First-principles data

cesium yttrium oxide CsYO₂ (space group P6₃/mmc, hexagonal); HSE06 hybrid DFT; net moment 0.00 μB per atom
W6Re2PtC7 (space group P-3m1); r2SCAN meta-GGA; net moment 0.00 μB per atom
praseodymium protactinium oxide PrPaO₄ (space group R3̄m, rhombohedral); r2SCAN meta-GGA (remark: 4f moments left out); net moment 0.00 μB per atom
Al3 Ge1 Se2 (space group P31m, trigonal); r2SCAN meta-GGA; net moment 0.00 μB per atom
F4 O1 Zn3 (space group Cmcm, orthorhombic); r2SCAN+rVV10; net moment 0.00 μB per atom
ScCo₂Al intermetallic (space group Fm3̄m, cubic); r2SCAN meta-GGA (remark: the magnetic order is undecided); net moment 0.00 μB per atom
CoNi3Si4 (space group P21/m); r2SCAN meta-GGA; net moment 0.00 μB per atom
TiSiAs (space group Pnma); r2SCAN meta-GGA; net moment 0.00 μB per atom
Fe5 Mn2 N6 O2 (space group R3m, rhombohedral); r2SCAN meta-GGA; net moment 0.00 μB per atom
LiYF4 (space group I41/a); r2SCAN meta-GGA; net moment 0.00 μB per atom
Al1 Cu1 Ge1 P4 Si1 (space group Pc, monoclinic); r2SCAN meta-GGA; net moment 0.00 μB per atom
Br2 S2 Ta1 (space group C2/m, monoclinic); r2SCAN+rVV10; net moment 0.00 μB per atom
Si1 Te2 Tl1 (space group I4̄2m, tetragonal); r2SCAN+rVV10; net moment 0.00 μB per atom
yttrium ruthenium telluride Y₃RuTe₂ (space group C2/m, monoclinic); r2SCAN meta-GGA; net moment 0.00 μB per atom
N6 O4 Si9 (space group P2₁, monoclinic); r2SCANh; net moment 0.00 μB per atom
Bi2SiO5 (space group Cmc21); r2SCAN meta-GGA; net moment 0.00 μB per atom
Cs2Ge2SiO7 (space group P1); r2SCAN+rVV10; net moment 0.00 μB per atom
Co₂Ni₂Pt intermetallic (space group I4/mmm, tetragonal); r2SCAN meta-GGA; net moment 1.14 μB per atom
Tb2MgNi9Ga3B3 (space group R-3m); r2SCAN meta-GGA (remark: 4f moments left out); net moment 0.00 μB per atom
Hf1 Pt3 Sb2 Sc2 Sn1 (space group Cmc2₁, orthorhombic); r2SCAN+rVV10; net moment 0.00 μB per atom
TiB₂ (titanium diboride) (space group I4₁/amd, tetragonal); r2SCAN meta-GGA; net moment 0.00 μB per atom
WTe₂ (tungsten(IV) telluride) (space group C2/m, monoclinic); r2SCAN+rVV10; net moment 0.00 μB per atom
LiPdH2 (space group I41/amd); r2SCAN meta-GGA; net moment 0.00 μB per atom
Mo1 O12 P2 Si1 Ti1 (space group P1̄, triclinic); r2SCAN+U+rVV10; net moment 0.00 μB per atom
cerium cadmium zirconium nitride CeCdZr₃N₆ (space group Cmc2₁, orthorhombic); r2SCAN meta-GGA; net moment 0.00 μB per atom
CaHgSn2(SO4)6 (space group R3); r2SCANh; net moment 0.00 μB per atom
As1 Te2 (space group C2/m, monoclinic); r2SCAN+D4; net moment 0.00 μB per atom
NiAs-type titanium monoarsenide; r2SCAN meta-GGA; net moment 0.00 μB per atom
As2 Na2 Si1 (space group Ibam, orthorhombic); r2SCAN+rVV10; net moment 0.00 μB per atom
Zr₆CuAu₂ intermetallic (space group Fmmm, orthorhombic); r2SCAN meta-GGA; net moment 0.00 μB per atom
WMoS4 (space group Pnma); r2SCAN meta-GGA; net moment 0.00 μB per atom
sodium palladium selenide Na₂PdSe₂ (space group Cmc2₁, orthorhombic); r2SCAN+rVV10; net moment 0.00 μB per atom